1. MoZr2O7 (space group C2/c): r2SCAN+rVV10 net magnetic moment 0.00 μB/atom
2. Sr4NiO5 (space group Immm): r2SCAN+U net magnetic moment 0.00 μB/atom
3. Ta5C3 (space group P2/m): r2SCAN net magnetic moment 0.00 μB/atom
4. YSbSe4 (space group P21/c): r2SCAN+rVV10 net magnetic moment 0.00 μB/atom
5. ScHf2N (space group P21/m): r2SCAN net magnetic moment 0.00 μB/atom
6. Fe4Lu2GeSiC2 (space group Cm): r2SCAN net magnetic moment 0.23 μB/atom
7. Hf2GeO6 (space group P-1): r2SCAN net magnetic moment 0.00 μB/atom
8. Sn2InCuSiN4 (space group P21): r2SCAN+rVV10 net magnetic moment 0.00 μB/atom
9. Ta2MgO5 (space group Cmc21): r2SCAN net magnetic moment 0.00 μB/atom
10. Sr2La2O5 (space group R-3m): r2SCAN net magnetic moment 0.00 μB/atom
11. Ta2O7C (space group P21/c): r2SCAN+rVV10 net magnetic moment 0.00 μB/atom
12. Cu2SiO4 (space group R-3): r2SCAN+U net magnetic moment 0.00 μB/atom
13. Ga4Co2Mn (space group R-3m): r2SCAN net magnetic moment 0.00 μB/atom
14. Pt2Au2IrO5 (space group P42/mmc): r2SCAN net magnetic moment 0.00 μB/atom
15. AlInO (space group P21/c): r2SCAN net magnetic moment 0.00 μB/atom
16. Pd3Ni2H (space group I4/mmm): r2SCAN net magnetic moment 0.39 μB/atom
17. Ti4CO2 (space group R3m): r2SCAN+rVV10 net magnetic moment 0.00 μB/atom
18. V2BaF12 (space group Fd-3): HSE06 net magnetic moment 0.00 μB/atom
19. AuSrAs (space group P63/mmc): r2SCAN+rVV10 net magnetic moment 0.00 μB/atom
20. Al2CuPN4 (space group I-42m): r2SCANh net magnetic moment 0.00 μB/atom
21. Ni2Ga2O5 (space group P2): r2SCAN+U (remark: the magnetic order is undecided) net magnetic moment 0.06 μB/atom
22. Sc2Si5Sb3 (space group Cm): r2SCAN+rVV10 net magnetic moment 0.00 μB/atom
23. Cs10Rb2TiPb5Sn3S4 (space group P21/m): r2SCAN+rVV10 net magnetic moment 0.00 μB/atom
24. Li4Si3B4F28 (space group R3): r2SCAN net magnetic moment 0.00 μB/atom